Computed values

L10 NiCu [P4/mmm], +1% uniaxial strain along [110], other dimensions held by optB88-vdW => calculated band gap 0.0 eV